First-principles data

Q: What does r2SCAN+rVV10 give for ZrCl4 adsorbed on amorphous SiO2 with 4.1 OH per nm² (coverage 0.69 per nm², intact) (remark: distant slab atoms move, so it may depend on the cell's size; one small patch, and a learned potential made the glass; the surface is metastable, as it has a lower form)?
A: The deformation energy of the surface is 0.54 eV, the adsorbate deformation energy is 0.92 eV, the interaction energy of the strained adsorbate and surface in the distortion/interaction analysis is -2.74 eV, the non-local dispersion part of the adsorption energy is -0.44 eV, the change in zero-point vibrational energy on adsorption is 0.02 eV and the highest-frequency harmonic mode of the adsorbate is 400 cm^-1.